DFT results

Calculations on a Ga atom (bonded to 4 O; 3.37 Å from the defect) at an O vacancy (charge +2; the missing O was bonded to 1 In and 3 Zn; nearest metals Zn at 2.2 Å, In at 2.2 Å, Zn at 2.4 Å, Zn at 2.5 Å and Zn at 3.3 Å) in amorphous InGaZnO4 with r2SCAN meta-GGA (remark: such values missed their lab check; a learned potential made the glass) yield a ⁷¹Ga quadrupole coupling C_Q (eQV_zz/h) of -14.4 MHz and a quadrupolar asymmetry parameter η_Q of 0.81.